DFT results

Crystal; Symmetry; Case; Functional; Universal-potential MD activation energy Q for copper diffusion in the ideal crystal [eV]
TlCuSc2Se4; R3m; element: Cu, temperature: 600, vacancies: 0; PET-MAD, by classical dynamics; 0.28
rhombohedral CuBi2TlSe4; R3m, #160; element: Cu, temperature: 600, vacancies: 0; PET-MAD, by classical dynamics; 0.28